Q: What does GGA-PBEsol give for LaAg3Al (I4mm)?
A: The electronic DOS in a window of about ±0.2 eV centered on the Fermi energy is 0.686 states/eV per atom, the VRH shear modulus G is 12.62 GPa, the Hill Young's modulus EH is 35.95 GPa, the stiffness matrix element C11 is 81.28 GPa, the stiffness matrix element C12 is 73.98 GPa and the stiffness matrix element C13 is 82.06 GPa.

Q: What does HSE03 give for a (11-20) slab of Sr2NiCu3Si2 (P3m1) (6.1-Å-thick slab)?
A: The electronic DOS in a window of about ±0.2 eV centered on the Fermi energy is 0.546 states/eV per atom.

Task: estimate the rev-vdW-DF2 result for the (001) surface of Pd5Ag2 (C2/c) (3.6 Å film).
Answer: electronic DOS in a window of about ±0.2 eV centered on the Fermi energy 1.565 states/eV per atom

Q: What does r²SCAN give for a (11-20) slab of ordered Hf0.5Zr0.5N (P63/mmc) (7.9-Å-thick slab)?
A: The electronic DOS in a window of about ±0.2 eV centered on the Fermi energy is 0.324 states/eV per atom.

Task: estimate the r²SCAN result for a film, in (100) orientation, of CaAu2GaAl (approximately 8 Å thick, with Mg on the outermost Al sites).
Answer: electronic DOS in a window of about ±0.2 eV centered on the Fermi energy 0.547 states/eV per atom

Q: What does HSE give for the (010) surface of FePd5 (Cmmm) (22.9 Å film)?
A: The electronic DOS in a window of about ±0.2 eV centered on the Fermi energy is 0.440 states/eV per atom, the degree of spin polarisation around EF is -64.13 % and the largest single-site spin moment (m_max) is 3.849 μ_B.

Q: What does SG4 give for a (10-10) slab of Sr2Pt3Zn6 (P-62m) (13.3-Å-thick slab)?
A: The electronic DOS in a window of about ±0.2 eV centered on the Fermi energy is 0.423 states/eV per atom.

Task: estimate the r²SCAN result for Ti2RhSi2 (C2/m).
Answer: electronic DOS in a window of about ±0.2 eV centered on the Fermi energy 0.642 states/eV per atom